First-principles data

SnBa₂OS₃ (space group Immm, No. 71) | HSEsol | calculated energy band gap 1.54 eV